Simulation summary

At the HSE level, triclinic Ta8PdPt in P-1, triclinic shows an atomic volume of 17 Å3/atom.